Formula	Space group	System	Theory	Remark	Result
Mn4SSe3	Amm2	-	PET-OMat-S (machine-learned potential)	not the ground state	lowest Γ-point phonon frequency excluding acoustic modes (imaginary reported as negative) 56.91 cm-1
Ga3AlPSb3	R3m, no. 160	(0001) plane strained biaxially by +1%, remaining dimensions unchanged	GGA-PBEsol	-	density of states within about 0.2 eV of the Fermi energy 0.048 states/eV per atom; strain-induced change in total energy 2.055 meV atom⁻¹; mean in-plane stress σ_∥ (positive = tensile) 1.315 GPa